Computed values

Within PBEsol, Si: silicon with 2 O and 2 P added, and 2 Si removed, in charge state +1, structure 9be7f8 is found to have an energy from the start of -1.66 eV.